We ran ωB97X-D3(BJ) on the transition state for the gas-phase ligand-exchange reaction MoCl$_5$ + Zn(C$_2$H$_5$)$_2$ → Mo(C$_2$H$_5$)Cl$_4$ + Zn(C$_2$H$_5$)Cl (reaction path with 2S+1 = 2) and found that its absolute value of the imaginary frequency is 69 cm^-1, its Hirshfeld partial charge summed over the first reactant's atoms is 0.12 e and its spin density summed over the first reactant's atoms is 0.99.
We ran ωB97X-D3(BJ) on the transition state of the gas-phase reaction Hf(N(CH3)2)3Cp + HOSiH2OSiH2OH → Hf(OSiH2OSiH2OH)(N(CH3)2)2Cp + HN(CH3)2 (singlet path; second reactant: a molecular model of a pair of neighbouring silanols; surface modeled: silica) and found that its absolute value of the imaginary frequency is 48 cm^-1 and its Hirshfeld partial charge summed over the first reactant's atoms is 0.22 e.
We ran ωB97X-D3(BJ) on the transition state for the gas-phase ligand-exchange reaction SiH$_3$N(CH$_3$)$_2$ + SiH$_2$Cl$_2$ → SiH$_3$Cl + SiH$_2$ClN(CH$_3$)$_2$ (reaction path with 2S+1 = 1) and found that its absolute value of the imaginary frequency is 223 cm^-1 and its Hirshfeld partial charge summed over the first reactant's atoms is 0.15 e.
When the transition state of the gas-phase abstraction Ir(MeCp)(chd) + H → Ir(cyclo[C(CH2)CHCHCHCH])(chd) + H2 (doublet path; chd: 1,3-cyclohexadiene) is calculated with ωB97X-D3(BJ), the absolute value of the imaginary frequency is 1465 cm^-1, the Hirshfeld partial charge summed over the first reactant's atoms is 0.03 e and the spin density summed over the first reactant's atoms is 0.57.
We ran ωB97X-D3(BJ) on the transition state of the gas-phase oxidative addition Rh(CH2CHCH2)(CO)2 + HCl → RhH(CH2CHCH2)Cl(CO)2 (singlet path) and found that its absolute value of the imaginary frequency is 687 cm^-1 and its Hirshfeld partial charge summed over the first reactant's atoms is 0.24 e.
We ran ωB97X-D3(BJ) on the transition state of the gas-phase reaction Si(CH3)3(N(CH3)2) + Si(OH)(OSiH3)3 → Si(CH3)3(OSi(OSiH3)3) + HN(CH3)2 (singlet path; second reactant: a molecular model of a lone silanol; surface modeled: silica) and found that its absolute value of the imaginary frequency is 105 cm^-1 and its Hirshfeld partial charge summed over the first reactant's atoms is 0.40 e.
When the proton-transfer transition state of the gas-phase ligand exchange TiI₄ + (CH₃)₃CNH₂ → Ti((CH₃)₃CNH)I3 + HI (via the spin-singlet route) is calculated with ωB97X-D3(BJ), the absolute value of the imaginary frequency is 970 cm^-1 and the Hirshfeld partial charge summed over the first reactant's atoms is -0.16 e.
When the transition state of the gas-phase abstraction Ir(EtCp)(chd) + H → Ir(cyclo[C(CH2CH2)CHCHCHCH])(chd) + H2 (doublet path; chd: 1,3-cyclohexadiene) is calculated with ωB97X-D3(BJ), the absolute value of the imaginary frequency is 1346 cm^-1, the Hirshfeld partial charge summed over the first reactant's atoms is 0.04 e and the spin density summed over the first reactant's atoms is 0.62.
When the transition state of the gas-phase reaction C6H5NH2 + Si(OH)3(Si(OH)3) → SiH(OH)3 + Si(OH)3(NHC6H5) (singlet path; second reactant: a molecular model of an oxygen vacancy, which is an Si-Si bond; surface modeled: silica) is calculated with ωB97X-D3(BJ), the absolute value of the imaginary frequency is 171 cm^-1 and the Hirshfeld partial charge summed over the first reactant's atoms is 0.37 e.
When the transition state of the gas-phase reaction Al(CH3CH(CH3)O)(CH3)2 + cyclo[CH2SiH2CH2SiH2] → Al(CH2SiH2CH2SiH2OCH(CH3)2)(CH3)2 (singlet path; second reactant: a molecular model of a carbosilane ring of two Si; surface modeled: a low-k organosilicate) is calculated with ωB97X-D3(BJ) (remark: another of the model's groups binds in the highest saddle, which may lie too low), the absolute value of the imaginary frequency is 159 cm^-1, the Al–H distance for the extra bond between the two reactants is 2.08 Å, the order of the additional aluminum-hydrogen bond between the two reacting species from Mayer analysis is 0.13 and the Hirshfeld partial charge summed over the first reactant's atoms is 0.03 e.
We ran ωB97X-D3(BJ) on the transition state of the gas-phase ligand exchange TaI5 + SiH2Cl2 → TaHI4 + SiHCl2I (singlet path) and found that its absolute value of the imaginary frequency is 54 cm^-1, its Ta–Si distance for the extra bond between the two reactants is 3.25 Å, its order of the additional tantalum-silicon bond between the two reacting species from Mayer analysis is 0.20 and its Hirshfeld partial charge summed over the first reactant's atoms is 0.15 e.
When the SnCl$_2$ + HCOOH → Sn(HCOO)Cl + HCl protolysis transition state in the gas phase (reaction path with 2S+1 = 1) is calculated with ωB97X-D3(BJ), the absolute value of the imaginary frequency is 134 cm^-1 and the Hirshfeld partial charge summed over the first reactant's atoms is 0.16 e.